Task: estimate the r2SCAN ΔSCF result for B on As's site in zinc-blende GaAs (F-43m) (charge -2, atom: As with 4 Ga at 2.45 to 2.53 Å, 3.9 Å from the defect) (remark: such values missed their lab check; one k-point can split like atoms by about 0.3 eV).
Answer: core-level As 3d binding-energy shift (relative to the perfect crystal) -0.57 eV, initial-state part of the As 3d shift (relative to the perfect crystal) -0.55 eV and final-state (screening) part of the As 3d shift (relative to the perfect crystal) -0.02 eV